Simulation summary

| compound | space group | functional | remark | magnetic moment [μB/atom] |
|---|---|---|---|---|
| Li2V8O5N5 | P-6m2 | DFT-r2SCAN | the magnetic order is undecided | 0.00 |
| CaPdBi | Pnma | r2SCAN+rVV10 | - | 0.00 |
| Rb2Ac2ZnTe5 | Cmcm | r2SCAN+rVV10 | - | 0.00 |
| GaB2AsO6 | C2 | DFT-r2SCAN | - | 0.00 |
| Eu2AlH6Cl | P-3m1 | DFT-r2SCAN | the magnetic order is undecided | 1.40 |
| FeSO4 (ferrous sulphate) | P42/mmc | r2SCAN+U | - | 0.00 |
| LaBiO2Te | P3m1 | r2SCAN+D4 | - | 0.00 |
| Ag2O3 | Fdd2 | DFT-PBE | - | 0.00 |
| AgBiF4 | P4/mmm | DFT-r2SCAN | - | 0.00 |
| CsSb2F7 | C2/c | DFT-r2SCAN | - | 0.00 |
| NaLi5F6 | P-3m1 | DFT-r2SCAN | - | 0.00 |
| PbSnF4 (lead tetrafluorostannate) | P3121 | DFT-PBE | - | 0.00 |
| WCoSi | F-43m | r2SCAN+rVV10 | - | 0.28 |
| GeH4 (germanium tetrahydride) | R3 | r2SCAN+rVV10 | - | 0.00 |
| KZn2(BO3)Cl2 | R32 | DFT-r2SCAN | - | 0.00 |
| Si (elemental silicon) | C2/c | DFT-PBE | - | 0.00 |
| FeVMoO7 | Pmn21 | r2SCAN+U | - | 0.00 |
| BaMnSn | P4/nmm | DFT-r2SCAN | - | 0.00 |
| MgMn2Ni4Al | I41/amd | DFT-r2SCAN | - | 1.28 |
| YPt5 | F-43m | DFT-r2SCAN | - | 0.00 |
| Ba2SnTcO6 | Fm-3m | DFT-r2SCAN | - | 0.00 |
| HoPdSb | P63mc | DFT-PBE | 4f moments left out | 0.00 |
| CaCoF4 | P2/c | PBE+U | - | 0.00 |
| LuMg2RuO6 | P1 | DFT-r2SCAN | - | 0.00 |
| Ni3SnSi2 | Cmc21 | DFT-r2SCAN | - | 0.00 |
| Fe2OCl2 | I4/mmm | r2SCAN+U | - | 0.00 |
| Sr2CoO3Br | P4/nmm | DFT-PBE | - | 0.00 |
| Y2NiPt | Pmc21 | DFT-r2SCAN | - | 0.00 |
| AlB2-type TaB2 | P6/mmm | DFT-r2SCAN | - | 0.00 |
| Al2CO (aluminium monoxycarbide) | Pna21 | DFT-r2SCAN | - | 0.00 |
| La2PtSi3 | Fddd | DFT-r2SCAN | - | 0.00 |
| RhTe3 | Im-3 | r2SCAN+rVV10 | - | 0.00 |